First-principles data

At the r2SCAN+rVV10 level, a surface Ga atom (bonded to 5 O; 1.7 Å below the adsorbate-free surface's top heavy atom) beside reacted GaMe3 (split into C2H6Ga (on O) and CH3 (on Ga)) on clean β-Ga₂O₃(010) surface (θ = 0.73 nm⁻²) (remark: the surface is metastable, as it has a lower form; other products may be lower) shows a d_min(Ga–O) of 1.85 angstrom and a maximum Ga–O bond length of 2.14 angstrom.

According to DD-RSH-CAM, a Cu atom occupying an Al lattice site in ordered Ga₀.₅Al₀.₅Sb in P-4m2 (chemically ordered alloy) has a Cu–Sb nearest-neighbour bond length for charge -1 of 2.54 angstrom, a Cu off-site displacement, q = -1 of 0.01 angstrom, a Cu–Sb nearest-neighbour bond length for charge -2 of 2.54 angstrom and a Cu off-site displacement, q = -2 of 0.01 angstrom.

According to HISS, a Cd atom occupying a Ti lattice site in tetragonal SrTiO₃ (M_tot = 1 μ_B at q = +1, M_tot = 0 μ_B at q = 0, metastable state at q = 0) (remark: depends on the cell's size; may include a distortion of the host itself; from an extrapolated curve; such values missed their lab check) has a relaxation energy in charge state +1, from the equilibrium geometry of charge state 0 of 1.42 eV and a HR factor, q = +1, starting at the q = 0 geometry of 40.

According to PBEsol, Ti-for-Ru substitution at the Σ7 (321)[-111] STGB of CsCl-type RuAl (solute concentration at the boundary of 1 atom/1.00 nm²) (remark: not checked against measurements) has a free-surface minus interface segregation energy per solute atom (Rice-Wang, negative = embrittling), with the most stable site on either fracture surface of -0.14 eV.

According to r2SCAN molecular dynamics, one impact of a neutral 50 eV Ar atom on bare TiN(100) (incident at 75° from the normal, on a line that passes 1.63 Å from N at the top and 1.45 Å from Ti 0.2 Å below the top, slab at 0 K, depths below the host's highest atom, negative above it) (remark: one trajectory, not a mean) has a potential energy change ΔV at 26 fs along the trajectory of -0.03 eV, a potential energy change ΔV at 30.2 fs along the trajectory of -0.01 eV, a potential energy change ΔV at 59.7 fs along the trajectory of 3.47 eV, a potential energy change ΔV at 60.5 fs along the trajectory of 3.57 eV, a potential energy change ΔV at 86.1 fs along the trajectory of 2.25 eV and a potential energy change ΔV at 121.4 fs along the trajectory of 2.32 eV.

According to r²SCAN, bulk GaAs (F-43m) in which 3.12% of the gallium sites are occupied by yttrium (impurity density 6.9×10²⁰ cm⁻³) (non-SOC calculation, ordered array of neutral impurities, host at its undoped r2SCAN lattice constants) (remark: not checked against measurements) has a conduction band velocity normalized to the undoped band's at the level one electron per dopant would reach (corrected for the dopant array's band folding) of 0.96, an unfolded conduction band (CB) weight at the Fermi level for an electron density equal to the dopant density of 90 %, an Y character of the CB (at E_F for 1 e⁻ per dopant) of 1.4 % and a replaced-atom character of the undoped conduction band at the energy corresponding to a filling of one electron per dopant of 1.9 %.

According to HSE06 ΔSCF on r2SCAN+rVV10 geometries, an S atom (in C8H21HfN2S; bonded to H and Hf; accepting an H bond from O) of the adsorbed product of the step O-Hf(NEt2)3* + H2S → O-Hf(NEt2)2(SH)* + HNEt2 (earlier: Hf(NEt2)4 binds at O-H and loses NEt2 as HNEt2) on α-cristobalite SiO₂(101) surface with 4.9 single silanol groups per nm² (θ = 0.61 nm⁻²) (remark: not checked against measurements; the product may have lower forms) has a S 2p3/2 core-level shift with respect to S bound to 2 H atoms in gaseous H₂S of -2.71 eV.

At the r²SCAN level, silver interstitial in amorphous Ni₆₀Nb₄₀ (relaxed from the largest voids, site-averaged) (remark: a learned potential made the glass) shows a Bader charge of Ag at its equilibrium site of -0.57 e, a volume enclosed by the zero-flux surfaces around Ag at its equilibrium site of 16.6 Å3, a local moment on the Ag atom at its resting site of 0 μ_B and a shortest Ag–X distance (X = any atom), relaxed geometry of 2.52 angstrom.

According to r2SCAN+rVV10 on rescaled r2SCAN geometries, O bound to the Co vacancy in CoSi₂ in Fm-3m (O coordination: 2 Si, incl. E_f(V_Co) vs. elemental Co, O source: O₂ gas) (remark: not checked against measurements) has a solution energy E_sol excluding zero-point energy of -0.23 eV and an energy of solution corrected for zero-point vibrations using r2SCAN frequencies of -0.21 eV.

At the LAK on r2SCAN geometries level, an O atom (bonded to 4 Zn; 2.87 Å from the defect) at interstitial H (charge -1; as H on metal; nearest metals Zn at 1.7 Å, Zn at 1.8 Å, Zn at 2.2 Å, Zn at 2.7 Å and Zn at 2.7 Å) in amorphous ternary oxide containing indium and zinc in a mole ratio of 1 to 5 (remark: such values missed their lab check; a learned potential made the glass; usually not the lowest form at this charge) shows a nuclear quadrupole coupling constant C_Q of ¹⁷O of 2.16 MHz.

According to DD-r2SCAN, a Ta atom occupying a Hf lattice site next to a N atom occupying an O lattice site in monoclinic HfO₂ in P2₁/c (ground-state configuration in each charge state) (remark: its two charges lie on unlike sites or axes; not checked against measurements) has an acceptor ionization energy (1-/0) of 5.49 eV, a ∂(ε(0/-1) − E_VBM)/∂P of 24 meV/GPa and a shift per unit pressure of the (0/-1) trap depth measured from the conduction band edge, E_C − E_T of -16 meV/GPa.

According to r2SCAN+rVV10, a C atom (bonded to 3 H and N; one of 8 alike) of intact adsorbed Zr(NMe2)4 on clean NiSi(010) slab (Miller indices referred to the Pnma cell with b shortest) (θ = 0.44 nm⁻²) (remark: the thin slab distorts; the surface is metastable, as it has a lower form; partly dissociated, with a bond stretched by over 18%) has a d_min(C–H) of 1.09 angstrom, a maximum C–H bond length of 1.10 angstrom, a d(C–N) of 1.46 angstrom and a Δz above the uppermost heavy atom of the adsorbate-free surface of 4.9 angstrom.

According to TASK on r2SCAN geometries, α-Ga₂O₃ (R-3c) with a 6.25% Nb fraction on the Ga sublattice (2.6×10²¹ cm⁻³) (non-SOC calculation, ordered array of neutral impurities, host at its undoped r2SCAN lattice constants) (remark: not checked against measurements) has a net magnetic moment per dopant of 2 μ_B, a spin magnetic moment at the Nb site of 1.59 μ_B and a contribution of Nb's neighbours to the magnetic moment of -0.04 μ_B.

According to HSE06, a Ta atom occupying a Zr lattice site next to an Al atom occupying a Zr lattice site in monoclinic ZrO₂ in P2₁/c (charge +1, spin 1/2, about C1 symmetry, nucleus: Zr with 7 O at 2.04 to 2.36 Å, 2.36 Å from the atom with the most spin) (remark: a lower, rearranged state exists; the isotropic part lacks core polarization) has a b(⁹¹Zr) (axial hf coupling, A∥ = a + 2b) of 0.60 MHz.

At the r²SCAN level, C bound to the Hf vacancy in HfB₂ in P6/mmm (3 B neighboring C, with off-lattice displacement of host B) (remark: rough, from a coarse k-mesh) shows a relaxation volume of -5.0 Å3.

At the rev-vdW-DF2 level, CH₂NH₂ on the Si/Ti-terminated (0001) surface of Ti₅Si₃ (remark: this method missed its lab check; the program warned about an electronic state) shows a formation energy referenced to gas-phase CH₄, NH₃ and H₂ of -0.83 eV.

According to PBEsol, an isolated Mg adatom on Cl-passivated Si(111) with one Cl per top-layer Si atom (remark: the same calculation in r2SCAN+rVV10 missed its lab check on metal adatoms; the adatom is metastable, as it's lower once it enters or rearranges the surface) has a ΔE_ads from the free atom (negative = exothermic) of -1.228 eV.

According to RPBE on rescaled r2SCAN geometries, a freestanding (111) thin film (t = 1.19 nm) of Au in Fm-3m (slab of 5 atomic layers, ordered N adlayer (6.8 atoms/nm²) on the top surface, 300 K, transport along [10-1]) (remark: not checked against measurements) has a width-normalised Sharvin conductance G_Sh/W of 7.95 G₀/nm, a specific ballistic conductance G_b/A of 0.509 ×10¹⁵ S/m², a ratio of ballistic conductance per cross-sectional area to that of the bulk of 0.583, a σ/σ_bulk in the constant relaxation time approximation with τ = τ_bulk of 0.381 and a ballistic conductance relative to the clean film along the same crystal direction of 0.561.

At the rev-vdW-DF2 level, the band of the symmetric C-H stretch of CH3 bonded to N (2 modes per cell) at the reacting site after the step SiMe3(NMe2) → SiMe3* + NMe2* on Ag(111) with no preadsorbed species (1.2 nm² surface cell) (remark: such values missed their lab check in r2SCAN+rVV10; the product may have lower forms) shows an intensity-weighted centroid of the harmonic frequencies of 2835 cm-1.

At the HSE06 (relaxed in HSE06) level, substitutional Cl at the O site in a-InGaZnO with In:Ga:Zn = 1:1:2 (O site with Ga–O = 1.90 Å, Zn–O = 2.08, 2.25 Å and In–O = 2.09 Å before defect formation) (remark: a learned potential made the glass; not checked against measurements; one site in one model; a lower form exists; includes a lasting rearrangement of the glass) shows a Fermi level, counted upwards from the conduction band minimum, at which the ion takes two electrons and parts into a neutral O vacancy and a distant ion (charge +1) of -0.05 eV.

At the binary-encounter-Bethe (BEB) theory on Hartree-Fock orbitals with an ωB97M-V threshold level, gaseous W(CO)5(NMe3) (name: pentacarbonyl(trimethylamine)tungsten) (remark: not checked against measurements; its ionization threshold is unsure) shows a total electron-impact ionization cross section at the peak of 28.5 Å² and an electron energy E_max at peak ionization cross section of 84 eV.

According to DD-PBE0 on HSE06 geometries, a Ge atom occupying an Y lattice site next to a Ge atom occupying an Y lattice site in bixbyite Y₂O₃ (charge -1, spin 1/2, on the Y site with 6 O at a mean 2.28 Å and the Y site with 6 O at a mean 2.28 Å, about C1 symmetry, nucleus: Ge with 3 O at 1.92 to 2.03 Å, part of the defect, 3.73 Å from the atom with the most spin) (remark: this charge is never the stable one) has a nuclear quadrupole coupling constant C_Q of ⁷³Ge of 64.3 MHz and a spin density integrated over the atom's Voronoi cell of 0.001 electrons.

At the DD-PBE0 on HSE06 geometries level, an Al vacancy next to a Sc atom occupying an Al lattice site in AlN (charge -2, spin 1/2, about C1 symmetry, nucleus: Al with 4 N at 1.88 to 1.90 Å, 4.6 Å from the atom with the most spin) shows an e²qQ/h of ²⁷Al of 2.16 MHz and a spin density integrated over the atom's Voronoi cell of 0.004 electrons.

According to optB86b-vdW on r2SCAN geometries, Nb at an interstitial site in TiB₂ in P6/mmm (remark: not checked against measurements; may not be converged with the cell's size; it pushes an atom of Ti off its site) has a solution energy of Nb relative to bulk Nb of 11.18 eV.